Calculated properties

| Formula | Case | Theory | Remark | Result |
|---|---|---|---|---|
| a Ga dangling bond (backed by three As) near the interface of HfO2 on GaAs(110) | 1.0 Å into the GaAs from interface 2, the lower (110) face of GaAs against HfO2, total charge 0, reaction: Ga• + HCl → Ga-Cl + H | r²SCAN + harmonic transition-state theory | one path at one site in one model; the released atom ends up bonded, not free; only H's modes are counted; no tunnelling; not checked against measurements | forward H/D kinetic isotope effect at 125 °C 3.4; forward H/D kinetic isotope effect at 400 °C 2.2; ratio of reverse rate constants for H and D, k_r(H)/k_r(D), at 125 °C 2.0; ratio of reverse rate constants for H and D, k_r(H)/k_r(D), at 400 °C 1.6 |
| extra Ir atom in organosilicate glass (SiCOH) with one methyl group to three Si | defect charge -1, E_F at mid-gap, mean over cells (lowest-energy site in each) | r²SCAN+rVV10 on r²SCAN geometries | not checked against measurements; the glass is a bond-switching model | solution energy relative to bulk Ir 4.93 eV; incorporation energy relative to an isolated Ir atom -2.65 eV |